{"formula": "AlCsGd₂O₁₀Ta₂", "sg": "P2₁/c", "xc": "r2SCAN+rVV10, with faces that a learned potential relaxed and DFT didn't", "E_f (5 nm NP, from slabs relaxed by MLIP, not DFT) [eV/atom]": -3.271}
{"formula": "LiSr4B3N6", "sg": "Im-3m", "xc": "PBEsol, with faces that a learned potential relaxed and DFT didn't", "E_f (5 nm NP, from slabs relaxed by MLIP, not DFT) [eV/atom]": -1.011}
{"formula": "S₁₄Ti₁₃", "sg": "Pm", "xc": "r2SCAN, with faces that a learned potential relaxed and DFT didn't", "E_f (5 nm NP, from slabs relaxed by MLIP, not DFT) [eV/atom]": -1.467}
{"formula": "Ge₄Re₃Te₃", "sg": "Im-3m", "xc": "r2SCAN+rVV10, with faces that a learned potential relaxed and DFT didn't", "E_f (5 nm NP, from slabs relaxed by MLIP, not DFT) [eV/atom]": 0.280}
{"formula": "CaIn₂O₄", "sg": "Fd-3m", "xc": "PBEsol, with faces that a learned potential relaxed and DFT didn't", "E_f (5 nm NP, from slabs relaxed by MLIP, not DFT) [eV/atom]": -1.908}
{"formula": "Co₄NbP₂", "sg": "P4₂/mnm", "xc": "r2SCAN, with faces that a learned potential relaxed and DFT didn't", "E_f (5 nm NP, from slabs relaxed by MLIP, not DFT) [eV/atom]": -0.286}
{"formula": "Fe₁₀Ga₃Sb₄", "sg": "P6₃/m", "xc": "r2SCAN, with faces that a learned potential relaxed and DFT didn't", "E_f (5 nm NP, from slabs relaxed by MLIP, not DFT) [eV/atom]": 0.201}
{"formula": "PbS", "sg": "P6₃/mmc", "xc": "rev-vdW-DF2, with faces that a learned potential relaxed and DFT didn't", "E_f (5 nm NP, from slabs relaxed by MLIP, not DFT) [eV/atom]": -0.478}
{"formula": "OSn", "sg": "P2₁3", "xc": "r2SCAN, with faces that a learned potential relaxed and DFT didn't", "E_f (5 nm NP, from slabs relaxed by MLIP, not DFT) [eV/atom]": -1.174}
{"formula": "Cs₃IrLaO₆", "sg": "R-3c", "xc": "PBEsol, with faces that a learned potential relaxed and DFT didn't", "E_f (5 nm NP, from slabs relaxed by MLIP, not DFT) [eV/atom]": -1.652}
{"formula": "La₃Mg₂Si₃", "sg": "P6₃/mcm", "case": "face: (0 0 1)", "xc": "r2SCAN+rVV10, with faces that a learned potential relaxed and DFT didn't", "E_f (5 nm NP, from slabs relaxed by MLIP, not DFT) [eV/atom]": -0.313}
{"formula": "Sn2NbO4", "sg": "P42/m", "xc": "r2SCAN, with faces that a learned potential relaxed and DFT didn't", "E_f (5 nm NP, from slabs relaxed by MLIP, not DFT) [eV/atom]": -1.871}
{"formula": "Hg₃S₆Sc₂", "sg": "R-3", "xc": "r2SCAN+rVV10, with faces that a learned potential relaxed and DFT didn't", "E_f (5 nm NP, from slabs relaxed by MLIP, not DFT) [eV/atom]": -0.892}
{"formula": "In₂KLiS₄", "sg": "I-42m", "case": "face: (0 0 1)", "xc": "r2SCAN+rVV10, with faces that a learned potential relaxed and DFT didn't", "E_f (5 nm NP, from slabs relaxed by MLIP, not DFT) [eV/atom]": -0.944}
{"formula": "Ca5Bi3", "sg": "P63/mcm", "case": "face: (0 0 1)", "xc": "r2SCAN+rVV10, with faces that a learned potential relaxed and DFT didn't", "E_f (5 nm NP, from slabs relaxed by MLIP, not DFT) [eV/atom]": -0.868}
{"formula": "Ti4V5", "sg": "I4/mmm", "case": "face: (0 0 1)", "xc": "PBEsol, with faces that a learned potential relaxed and DFT didn't", "E_f (5 nm NP, from slabs relaxed by MLIP, not DFT) [eV/atom]": 0.416}